First-principles data

When initially clean Cu(110) after adsorption of 1.4 H atoms per nm² (surface area of 0.72 nm² per cell) is calculated with r2SCAN+rVV10, the Q_Bader (mean, before modification) of surface Cu that ends up bonded to 1 added H is -0.01 e, the mean net atomic charge (Bader) after modification, surface Cu with 1 added H neighbors is 0.10 e, the average backbond length to Cu before the modification for surface Cu bound to 1 of the added H (intact backbonds only) is 2.490 Å and the average backbond length to Cu after the modification for surface Cu bound to 1 of the added H (intact backbonds only) is 2.507 Å. When Rh(100) with subsurface interstitial C (1.7 C/nm², most stable site at a depth of 2.15–4.3 Å) is calculated with rev-vdW-DF2, the lowest of the three vibrational frequencies of C (host atoms fixed) is 536 cm⁻¹, the second lowest of the three C normal-mode frequencies in a rigid host is 569 cm⁻¹ and the ν_max(C) (highest of 3 modes, fixed host) is 574 cm⁻¹. We ran r2SCAN+rVV10 on a free-standing Hf0.5Zr0.5O2 slab (parent phase: monoclinic P21/c, orientation: (001), cation layers: 4) (alternating Hf/Zr atomic layers, clean surfaces) (remark: not checked against measurements) and found that its mean M–(μ_2-O) bond distance on the face with the higher vacuum energy level is 2.03 Å, its average net Bader charge of O with 2 cation neighbors at the face with the higher E_vac is -1.28 e, its mean M–(μ_3-O) bond distance on the face with the higher vacuum energy level is 2.06 Å, its average net Bader charge of O with 3 cation neighbors at the face with the higher E_vac is -1.29 e, its mean M–(μ_4-O) bond distance on the face with the higher vacuum energy level is 2.25 Å and its average net Bader charge of O with 4 cation neighbors at the face with the higher E_vac is -1.36 e. When the reaction Ti-O + H2O → Ti-OH + H-O of one molecule with one Ti-O bond in SrTiO3 glass (lowest among the bonds of this kind examined) is calculated with r2SCAN on r2SCAN+rVV10 geometries (remark: barely checked against measurements; a learned potential made the glass; probably about 0.2 eV too low, to judge by coupled cluster on molecules; the search is unsure in glasses with a metal; the molecule may have easier ways to react; the attacked bond doesn't fully break; a higher saddle may lie on the way), the E(TS) − E(free molecule) − E(empty glass) is -0.40 eV.